Computed values

cubic KBaCoF6 (F-43m) by r2SCAN+U → share of the heat-carrying phonons' scattering that is by four-phonon collisions at 300 K by the Boltzmann equation in r2SCAN+U 24 %